Task: estimate the r²SCAN molecular dynamics result for one impact of a neutral 25 eV Ar atom on Br-terminated Si(100)-(2×1) (one Br per dimer atom) (incident along the normal, aimed at a point 0.1 Å from the highest atom, which is Br, on a line that passes 0.10 Å from Br 2.1 Å above the top and 0.70 Å from Si at the top, slab at 0 K, at the moment of the greatest force on the projectile) (remark: one trajectory, not a mean).
Answer: F_net on the projectile 53.3 eV/Å, projectile–Br nearest-neighbor distance 1.56 Å, depth z of the projectile (z = 0 at the topmost host atom, z > 0 below) -3.50 Å and projectile kinetic energy 1.68 eV

Task: estimate the HSE06 on r²SCAN geometries result for the intrinsic stacking fault (ISF) on (111) in boron nitride (space group F4̄3m) (3% out-of-plane tensile strain, with work against the resulting constant stress counted in the energy, periodic array with 49 Å spacing) (remark: not checked against measurements).
Answer: computed band gap of the perfect crystal 5.712 eV

Q: What does transition-state theory on r²SCAN+rVV10 give for the reaction C5H13O2Si* + H2O → C5H14O2Si + OH* at a full inhibitor layer of trimethoxy(propyl)silane (bound by Si(nPr)(OMe)3 → SiC5H13O2* + CH2O* + ½ H2; 2.0 per nm²) on bare molybdenum(110) (1.54 nm² surface unit cell, gas-phase pressure of 10 Pa) (remark: this method missed its lab check on layers' densities and losses; other bonds change too)?
A: The Arrhenius activation energy for desorption of the gaseous product at 250 °C is 1.46 eV, the log10 of the frequency factor for desorption of the gaseous product in s⁻¹ at 250 °C is 21.3 and the log10[k_des(product) (s⁻¹)] at 250 °C is 7.3.

Q: What does PBEsol ΔSCF on r²SCAN geometries give for the vacancy–H complex (V_O–Hᵢ) in IGZO (space group P2/m) (Ga and Zn ordered in rows, charge +1, on the O site with 2 Ga at 1.88 to 2.15 Å and 2 Zn at 1.97 Å, atom: O with 2 Ga at 1.87 to 1.96 Å and 2 Zn at 2.05 to 2.20 Å, 2.6 Å from the defect) (remark: such values missed their lab check)?
A: The O 1s binding energy shift with respect to the corresponding site in the pristine bulk is 0.72 eV and the O 1s binding energy minus its site-averaged value in the defect-free lattice is 0.98 eV.

Q: What does PBEsol on HSE06 geometries give for interstitial H next to interstitial O in monoclinic ZrO2 (space group P21/c) (charge 0, spin 1/2, about C1 symmetry, nucleus: Zr with 7 O at 2.04 to 2.30 Å, 2.22 Å from the atom with the most spin) (remark: this charge is never the stable one; the isotropic part lacks core polarization)?
A: The Zr-91 spin-dipolar hyperfine constant A_dip (A∥ = A_iso + 2A_dip) is 0.39 MHz.

Q: What does transition-state theory on optB88-vdW//r²SCAN+rVV10 give for the reaction RuCpEt(CO)2 → Ru(C5H5)Et(CO)* + CO* (RuCpEt(CO)2 = dicarbonyl(cyclopentadienyl)(ethyl)ruthenium) at a full inhibitor layer of butanethiol (bound by BuSH → C4H9S* + ½ H2; 5.7 per nm²), less one molecule per cell, on bare Ru(0001) (1.57 nm² cell, gas at 10 Pa) (remark: not checked against measurements; from a constrained structure, not a true saddle; the inhibitors move aside, over an unknown barrier; the product can fall back, so it assumes a further step that takes 1 s; the top may be a constrained point on the way into the layer; with estimated vibrations)?
A: The log10(net TOF / s⁻¹) at 150 °C, without competing reactions is -10.7, the log10(net TOF / s⁻¹) at 250 °C, without competing reactions is -10.6 and the log10(net TOF / s⁻¹) at 350 °C, without competing reactions is -11.2.

Q: What does harmonic transition-state theory on RPBE//rev-vdW-DF2 give for the elementary step cyclo[CH₂CH₂CH₂CH₂CH₂]* → cyclo[CH₂CH₂CH₂CH₂CH]* + H* on the Al/Co-terminated CoAl(110) surface?
A: The log10 of the reverse rate coefficient in s⁻¹ per surface site at 300 °C, for unit coverages of the reacting species is 8.9 and the common logarithm of the reaction probability per molecule striking the surface from the gas at 300 °C is -13.0.

Task: estimate the DFT (LDA) result for polar orthorhombic (Pca21) HfO2 with Sc on 12.5% of the cation sites and compensating vacancies on 3.12% of the O sites ((111) film at -2% biaxial strain, one quasi-random Hf28Sc4O62 cell) (remark: not checked against measurements).
Answer: computed band gap (counting any defect levels) 3.89 eV